Calculated properties

| Formula | Space group | Case | Functional | Remark | Result |
|---|---|---|---|---|---|
| rhombohedral SnSb2Se2Te2 | R-3m, no. 166 | - | LAK | - | density of states within about 0.4 eV of the Fermi energy 0.384 states/eV per atom |
| alpha-Sn | - | silicon at a substitutional site, 1 in every 32 substituted | PET-OMat-S (machine-learned potential) | - | substitutional energy 0.49 eV |
| Y2In | P63/mmc | (10-10) surface, 4.6 Å film | DFT (PBE) | - | work function 2.67 eV |
| trigonal Al4TeSSe2 | P3m1, no. 156 | - | PBE+D3(BJ) | - | electron band mass 0.45 m_0 |
| Ga2Al2N3P | Pm | O substituting for N (site 3 of 3), 1 in 12 | MACE-MPA-0+D3(BJ) (machine-learned potential) | - | substitutional energy -1.67 eV |
| β-FeB | Pnma | (001) surface, 4.0 Å film | DFT (r2SCAN) | - | density of states within about 0.2 eV of the Fermi energy 0.332 states/eV per atom; spin polarisation in the vicinity of the Fermi level -24.80 %; highest spin moment of any atom 2.629 Bohr magnetons |
| CsLaCdN2 | Cmc21 | - | DFT (PBE) | - | calculated Eg (direct) 1.064 eV |
| monoclinic In4Ga2As3Sb3 | C2, no. 5 | - | PET-MAD-S 1.6 (machine-learned potential) | - | shear modulus (VRH average) 26.22 GPa; VRH-averaged elastic modulus E 66.99 GPa; max. Γ phonon freq. (computed cell) 230.0 cm⁻¹; ν (Hill average) 0.277; empirical Vickers hardness estimate 3.960 GPa; longitudinal acoustic velocity (polycrystalline average) 3.902 km/s |
| Hf3Si3N8 | R3 | neutral H interstitial, 28-atom cell, from the pure elements | DFT (PBEsol) | - | defect formation energy 1.18 eV |
| alumotantite (AlTaO4) | - | (010) surface plane, film thickness 11.3 Å | DFT (PBEsol) | - | ionization energy 7.12 eV |
| GeSSe | - | neutral selenium vacancy in a sheet, -1% in-plane biaxial strain, 36-atom supercell | DFT (r2SCAN) | doubtful | net spin magnetization integrated over the cell 0.438 Bohr magnetons; highest spin moment of any atom 0.015 Bohr magnetons |
| MgZn4O5 | R3m | neutral Zn vacancy (site 2 of 4), 30-atom cell, from the pure elements | DFT-LDA | doubtful: it includes the strain energy of another functional's geometry | defect formation energy 6.51 eV |
| WPO5 | P4/nmm | - | DFT (PBE) | - | calculated bandgap energy 0.00 eV |
| trigonal InSc2N3 | P3m1, no. 156 | - | DFT (PBE) | - | calculated Eg (direct) 1.898 eV |
| tetragonal Ba2CaPbGe4O12 | I4/mmm, no. 139 | - | DFT (PBEsol) | - | energy of mixing ΔE_mix (reference states: BaCaGe2O6 and BaPbGe2O6, both in space group P4/mmm) 2.502 meV atom⁻¹ |
| monoclinic TaNbO5(010) | Cm, no. 8 | film thickness 3.8 Å | DFT (PBE) | doubtful: it includes the strain energy of another functional's geometry | surface energy per unit area 0.46 J m⁻² |
| ilmenite MgTiO3(0001) | - | film thickness 9.2 Å | DFT (r2SCAN) | - | ionization energy 6.04 eV |
| Mg8S4Se3Te | P3m1 | neutral S interstitial, 48-atom cell | DFT (PBE) | - | calculated widest gap in the density of states around EF 1.610 eV; calculated HOMO-LUMO gap 1.610 eV |
| trigonal In3AlGa2N6(10-10) | P31m, no. 157 | film thickness 5.1 Å | DFT (r2SCAN) | - | ionization energy 5.40 eV |
| B1 AlAs | - | - | SCAN | - | density of states within about 0.2 eV of the Fermi energy 0.361 states/eV per atom; mean Fermi speed 7.643 10⁵ m/s |
| trigonal InAl2P3 | P3m1, no. 156 | substitutional germanium on the aluminum site (site 2 of 2), 1 in every 8 substituted | LAK | doubtful: the moment doesn't fit the electron count, so bands are partly filled on this k-mesh | net spin magnetization integrated over the cell 0.734 Bohr magnetons; highest spin moment of any atom 0.134 Bohr magnetons |
| thortveitite-type Mg2As2O7(110) | C2/m, no. 12 | film thickness 15.5 Å | DFT (PBE) | doubtful: the cells may differ in a second way, such as a distortion that only some of them made, so their differences needn't come from the stated change | surface energy per unit area 0.44 J m⁻² |
| hexagonal Nb3CN2(11-20) | P-6m2, no. 187 | film thickness 4.5 Å | DFT (PBE) | - | nearest-neighbor distance averaged over all atoms 2.106 angstrom; slab thickness between the outermost nuclei 2.814 angstrom; shortest interatomic contact 2.056 angstrom |
| tetragonal scheelite BiVO4(001) | - | film thickness 8.7 Å | DFT (r2SCAN) | doubtful | shortest interatomic contact 1.675 angstrom |